crystal; space group; system; method; result
FeNb2Ta3; #65; -; r2SCAN+rVV10; "density of states N(E) averaged over approximately EF ± 0.2 eV 1.022 states/eV per atom; spin polarisation near the Fermi level 9.25 %; highest spin magnetic moment among all atomic sites 1.859 Bohr magnetons"
MnNi5; Cmmm; (010) surface, 5.2 Å film; DFT-PBEsol; "density of states N(E) averaged over approximately EF ± 0.2 eV 1.498 states/eV per atom; spin polarisation near the Fermi level -0.92 %; highest spin magnetic moment among all atomic sites 2.657 Bohr magnetons"
FeCo5Ni2; I4/mmm; (100) surface, 3.5 Å film; WC; "density of states N(E) averaged over approximately EF ± 0.2 eV 1.441 states/eV per atom; highest spin magnetic moment among all atomic sites 2.993 Bohr magnetons"
ordered Mg0.5Zn0.5HfPt2; #166; -; hybrid DFT (HSE06); density of states N(E) averaged over approximately EF ± 0.2 eV 0.399 states/eV per atom
Ga3MgBa; #119; (100)-oriented surface, 11.3 Å slab; DFT-PBEsol; density of states N(E) averaged over approximately EF ± 0.2 eV 0.465 states/eV per atom
La2CaTe3; #164; (10-10)-oriented surface, 7.8 Å slab; DFT-PBEsol; density of states N(E) averaged over approximately EF ± 0.2 eV 0.949 states/eV per atom
Pt8Cr2V; #71; (001)-oriented surface, 11.5 Å slab; r2SCAN+rVV10; "density of states N(E) averaged over approximately EF ± 0.2 eV 0.729 states/eV per atom; spin polarisation near the Fermi level 40.88 %; highest spin magnetic moment among all atomic sites 3.381 Bohr magnetons"
Mn3Ge; #221; (311)-oriented surface, 5.4 Å slab; hybrid DFT (HSE06); "density of states N(E) averaged over approximately EF ± 0.2 eV 0.314 states/eV per atom; spin polarisation near the Fermi level 10.48 %; highest spin magnetic moment among all atomic sites 4.028 Bohr magnetons"
Sn4Au5Cu; #79; (110)-oriented surface, 17.8 Å slab; hybrid DFT (HSE06); density of states N(E) averaged over approximately EF ± 0.2 eV 0.349 states/eV per atom
MoNb3CN2; #71; -; DFT (r2SCAN); density of states N(E) averaged over approximately EF ± 0.2 eV 0.371 states/eV per atom
Ti6C5; #12; (110)-oriented surface, 8.7 Å slab; hybrid DFT (HSE06); density of states N(E) averaged over approximately EF ± 0.2 eV 0.332 states/eV per atom
Ir3Co; -; (100) film, about 8 Å thick, with Fe for the outermost Co; DFT-PBEsol; "density of states N(E) averaged over approximately EF ± 0.2 eV 1.320 states/eV per atom; highest spin magnetic moment among all atomic sites 2.885 Bohr magnetons"
RuNbTa2; #225; (110)-oriented surface, 9.0 Å slab; hybrid DFT (HSE06); density of states N(E) averaged over approximately EF ± 0.2 eV 0.641 states/eV per atom
Al4CoTi; #38; (010)-oriented surface, 9.8 Å slab; DFT (LDA); density of states N(E) averaged over approximately EF ± 0.2 eV 0.685 states/eV per atom
ordered Zr0.4Ti0.6C; #71; -; DFT-PBEsol; density of states N(E) averaged over approximately EF ± 0.2 eV 0.151 states/eV per atom
GaCuNiLa; #160; (11-20)-oriented surface, 4.2 Å slab; r2SCAN+rVV10; density of states N(E) averaged over approximately EF ± 0.2 eV 0.968 states/eV per atom
Sc3GaO; -; (110) film, about 13 Å thick (on the ordered crystal's own axes), with Y for the outermost Sc; DFT-PBEsol; density of states N(E) averaged over approximately EF ± 0.2 eV 0.815 states/eV per atom
CmAs; -; thin (001)-oriented layer, ~12 Å thick, outermost Cm replaced by Sn; TM; "density of states N(E) averaged over approximately EF ± 0.2 eV 0.232 states/eV per atom; spin polarisation near the Fermi level 25.98 %; highest spin magnetic moment among all atomic sites 6.673 Bohr magnetons"
In3Ga2Sn2; C2/m; (100) surface, 10.2 Å film; DFT-PBEsol; density of states N(E) averaged over approximately EF ± 0.2 eV 0.439 states/eV per atom
Sn3CuAu; #2; (110)-oriented surface, 7.6 Å slab; hybrid DFT (HSE06); density of states N(E) averaged over approximately EF ± 0.2 eV 0.295 states/eV per atom
InMgSrBa; #216; -; DFT-PBEsol; "density of states N(E) averaged over approximately EF ± 0.2 eV 0.859 states/eV per atom; average Fermi velocity 3.648 10⁵ m/s; polycrystalline shear modulus in the Voigt-Reuss-Hill approximation 14.79 GPa; VRH Young's modulus 36.86 GPa; elastic tensor component C11 33.39 GPa; elastic tensor component C12 19.58 GPa"
Y2Ni2Sn; P4/mbm; (100) surface, 3.6 Å film; DFT-PBEsol; density of states N(E) averaged over approximately EF ± 0.2 eV 0.836 states/eV per atom
FeSi-type GaPd; -; (001)-oriented surface, 7.3 Å slab; DFT-PBEsol; density of states N(E) averaged over approximately EF ± 0.2 eV 0.352 states/eV per atom
HfScMg; #129; (100)-oriented surface, 9.5 Å slab; BEEF-vdW; density of states N(E) averaged over approximately EF ± 0.2 eV 1.248 states/eV per atom